DFT results

formula & method & result \\
\hline
gas-phase reaction CrO2(OEt)2 → CrO2(OEt) + OEt & PBE0-D3(BJ) & Cr-O distance to the leaving ligand in the reactant 1.728 Å; total Wiberg-Mayer bond order to the leaving ligand 0.88; relaxed force constant of the bond that breaks 428 N/m; Bader charge on the leaving ligand in the reactant -0.40 e; electronic dissociation energy to unrelaxed fragments 333 kJ/mol \\
gas-phase reaction Cr(OAc)3 → Cr(OAc)2 + OAc & PBE0-D3(BJ) & Cr-O distance to the leaving ligand in the reactant 1.996 Å; total Wiberg-Mayer bond order to the leaving ligand 0.78; Bader charge on the leaving ligand in the reactant -0.63 e; electronic dissociation energy to unrelaxed fragments 452 kJ/mol \\